Computed values

Calculations on neutral Va_Pd (12-fold site) in MgPd7Sb2As2 (space group C2/m) (48-atom cell, from the pure elements) with r2SCAN yield a defect formation energy of 1.55 eV.

With TM, we obtain for neutral Zr_Ni (site 3 of 4) in Zr2TiNi9 (space group P4/mmm) (48-atom cell, from the pure elements) (remark: doubtful: it includes the strain energy of another functional's geometry) a defect formation energy of 2.27 eV.

With BEEF-vdW, we obtain for a neutral Te vacancy (4-fold site) in Ga2Te5 (space group C2/m) (35-atom cell, Te-rich) (remark: doubtful: it includes the strain energy of another functional's geometry) a defect formation energy of 1.14 eV.

With SevenNet-l3i5 (machine-learned potential), we obtain for neutral Va_Ba in Ba2PdZn3Ga4 (space group P-4m2) (30-atom cell, from the pure elements) a defect formation energy of 2.54 eV.

Calculations on a neutral Ir vacancy (site 2 of 3) in Ca2Ir4ZnP3 (space group P-4m2) (30-atom cell, from the pure elements) with r2SCAN yield a defect formation energy of 1.38 eV.

Calculations on a neutral H interstitial in Mn6Ga5 (space group P63/mmc) (44-atom cell, Ga-rich) with SevenNet-l3i5 (machine-learned potential) yield a defect formation energy of 0.33 eV.

Calculations on neutral Va_Al (next to 6 Al and 6 Ti) in TiAl2 (space group I41/amd) (24-atom cell, Ti-rich) with r2SCAN yield a defect formation energy of 1.77 eV.

Calculations on a neutral Cu vacancy in YCu2Sb2S2O4 (space group I4/mmm) (44-atom cell, from the pure elements) with HSE06+D3(BJ) (remark: doubtful: it includes the strain energy of another functional's geometry) yield a defect formation energy of 1.67 eV.

With GAM, we obtain for neutral Sn_Pt (site 2 of 4) in Zr2Pt9Sn (space group P4/mmm) (24-atom cell, from the pure elements) (remark: doubtful: it includes the strain energy of another functional's geometry) a defect formation energy of 2.10 eV.

Calculations on neutral Va_Cl (2-fold site) in KGeCl3 (space group P-1) (30-atom cell, from the pure elements) with LDA (remark: doubtful: it includes the strain energy of another functional's geometry) yield a defect formation energy of 3.33 eV.

With PBEsol, we obtain for a neutral Hf-on-Au antisite in HfNbAu (space group P4/nmm) (24-atom cell, from the pure elements) a defect formation energy of 1.82 eV.

Calculations on a neutral Ti vacancy (next to 6 N) in Ti4NbCN4 (space group I4/mmm) (50-atom cell, from the pure elements) with r2SCAN yield a defect formation energy of 3.01 eV.